DFT results

Crystal & Space group & Theory & Result \\
\hline
ZrNbP & Pnma & r2SCAN meta-GGA & imaginary part of the interband dielectric function at 0.5 eV 61; imaginary part of the interband dielectric function at 0.75 eV 42; imaginary part of the interband dielectric function at 1 eV 34; imaginary part of the interband dielectric function at 1.25 eV 28; imaginary part of the interband dielectric function at 1.5 eV 26; imaginary part of the interband dielectric function at 2 eV 24 \\
Fe$_3$Co$_5$ & R$\bar{3}$m & r2SCAN meta-GGA & imaginary part of the interband dielectric function at 3 eV 20; imaginary part of the interband dielectric function at 5 eV 4.6 \\
Ag$_3$Au$_3$Zn$_2$ & Cmcm & r2SCAN meta-GGA & imaginary part of the interband dielectric function at 3 eV 2.6; imaginary part of the interband dielectric function at 5 eV 4.0 \\
Pt3CuB & C2/m, no. 12 & r2SCAN meta-GGA & imaginary part of the interband dielectric function at 3 eV 9.8; imaginary part of the interband dielectric function at 5 eV 6.3 \\
LaCoN & P4$_2$/mmc & r2SCAN meta-GGA & imaginary part of the interband dielectric function at 0.5 eV 19; imaginary part of the interband dielectric function at 0.75 eV 35; imaginary part of the interband dielectric function at 1 eV 17; imaginary part of the interband dielectric function at 1.25 eV 21; imaginary part of the interband dielectric function at 1.5 eV 19; imaginary part of the interband dielectric function at 2 eV 11 \\
Ba2Ag4Ga3Ge & P-4m2 & r2SCAN meta-GGA & imaginary part of the interband dielectric function at 0.5 eV 72; imaginary part of the interband dielectric function at 0.75 eV 51; imaginary part of the interband dielectric function at 1 eV 36; imaginary part of the interband dielectric function at 1.25 eV 28; imaginary part of the interband dielectric function at 1.5 eV 26; imaginary part of the interband dielectric function at 2 eV 16 \\
LaYNiIr & Amm2 & r2SCAN meta-GGA & imaginary part of the interband dielectric function at 3 eV 14; imaginary part of the interband dielectric function at 5 eV 6.8 \\
SrAu12 & I4/mmm & r2SCAN meta-GGA & imaginary part of the interband dielectric function at 0.5 eV 117; imaginary part of the interband dielectric function at 0.75 eV 53; imaginary part of the interband dielectric function at 1 eV 35; imaginary part of the interband dielectric function at 1.25 eV 28; imaginary part of the interband dielectric function at 1.5 eV 17; imaginary part of the interband dielectric function at 2 eV 8.8 \\
Ca$_2$MgPd & P4/mmm & r2SCAN meta-GGA & imaginary part of the interband dielectric function at 3 eV 4.8; imaginary part of the interband dielectric function at 5 eV 3.4 \\
HfV$_3$C$_2$As$_2$ & P3m1 & r2SCAN meta-GGA & imaginary part of the interband dielectric function at 3 eV 12; imaginary part of the interband dielectric function at 5 eV 13 \\
YMgGa & P$\bar{6}$2m & r2SCAN meta-GGA & imaginary part of the interband dielectric function at 0.5 eV 23; imaginary part of the interband dielectric function at 0.75 eV 33; imaginary part of the interband dielectric function at 1 eV 44; imaginary part of the interband dielectric function at 1.25 eV 40; imaginary part of the interband dielectric function at 1.5 eV 34; imaginary part of the interband dielectric function at 2 eV 27 \\
In$_5$Ga & Cmmm & r2SCAN meta-GGA & imaginary part of the interband dielectric function at 0.5 eV 77; imaginary part of the interband dielectric function at 0.75 eV 37; imaginary part of the interband dielectric function at 1 eV 40; imaginary part of the interband dielectric function at 1.25 eV 49; imaginary part of the interband dielectric function at 1.5 eV 30; imaginary part of the interband dielectric function at 2 eV 17 \\